Calculated properties

Crystal; Space group; System; Theory; Remark; Result; lab value
hexagonal diamond silicon; P6₃/mmc, no. 194; +1% biaxial strain in the (11-20) plane; SCAN; -; theoretical smallest direct gap 1.369 eV; unstrained Si (Fd-3m): smallest direct gap 3.5 eV (single crystal, approximate)
rubidium hydrosulfide; Cmcm, no. 63; -; r2SCAN+D3(BJ); -; theoretical smallest direct gap 3.641 eV; -
Pb5SSeTe3; R3m; -; BEEF-vdW; -; theoretical smallest direct gap 1.168 eV; -
2H-WSe2; P63/mmc; +6.75% shear strain between [1-100] and [11-20]; HSE06+D3; -; "theoretical smallest direct gap 2.017 eV; energy relative to the unstrained cell 24.82 meV/atom; shear stress 5.788 GPa"; unstrained WSe2 (2H, P63/mmc): smallest direct gap 1.78 eV (single crystal, 117 K, A exciton series limit, n = 2 to 5, thickness above 200 nm, exciton absorption series)
BaSn₂N₂; R3̄m, no. 166; -; vdW-DF2; doubtful: it relaxed to a cell whose proportions differ from the given one's by over 8%; theoretical smallest direct gap 0.352 eV; -
chalcopyrite silver gallium sulfide; I4̄2d, no. 122; -1.2% uniaxial strain along [110]; TASK; -; theoretical smallest direct gap 2.350 eV; unstrained AgGaS2 (chalcopyrite, I-42d): band gap 2.7 eV (298 K)
Ga₄AlAs₃N₂; C2, no. 5; at 16 GPa; DFT-PBEsol; -; theoretical smallest direct gap 0.870 eV; -
LaYCN₂O₂; P3m1, no. 156; at 15 GPa; DFT-HSE06; -; theoretical smallest direct gap 5.343 eV; -